DFT results

Task: estimate the hybrid DFT (HSE06) result for interstitial oxygen near the interface between amorphous HfO₂ and the underlying amorphous In₂O₃ (defect bonded to 1 Hf and 2 In at q = +2 and to 2 Hf and 2 In at q = -2, located in amorphous In₂O₃ 1.0 Å from interface 1) (remark: one site in one model; a metastable level; the glass itself may hold the carrier; the defect moves or rebonds away from this site; not converged with the cell's size; this method missed its lab check; includes rebonding).
Answer: vertical level above valence band of amorphous In2O3 (charge +1 to 0) 2.86 eV, relaxation energy after the vertical transition (charge +1 to 0) 2.16 eV, vertical level above valence band of amorphous In2O3 (charge 0 to +1) 0.00 eV, relaxation energy after the vertical transition (charge 0 to +1) 0.70 eV and mass-weighted displacement ΔQ between the charge states (+1/0) 14.7 amu^½ Å